{"formula": "amorphous HfO2/monolayer WSe2 stack", "case": "Se vacancy (charge -2; 1.6 Å into the monolayer WSe2 from the interface; nearest its centre are W at 2.4 Å, W at 2.6 Å and W at 2.6 Å) in a stack", "xc": "PBEsol on HSE06+D3(BJ) geometries", "remark": "atoms' shifts narrowly missed their lab check; one small model of the interface", "defect-induced initial-state W 4f core-level shift for one atom 2.4 Å from the defect center [eV]": -0.92, "defect-induced initial-state W 4f binding-energy shift for one atom 2.6 Å from the defect center (lower-valued of 2 site types at that distance) [eV]": -1.18, "initial-state W 4f core-level shift (CLS) in binding energy due to the defect for a single atom at 2.6 Å from its centre (higher in value of 2 inequivalent sites there) [eV]": -0.93, "defect-induced initial-state Se 3d core-level shift for one atom 3.0 Å from the defect center [eV]": -0.68, "defect-induced initial-state Se 3d core-level shift for one atom 3.1 Å from the defect center [eV]": -0.62, "initial-state ΔBE(Se 3d) due to the defect (avg. of 2 atoms, 3.2 Å from defect center) [eV]": -0.58}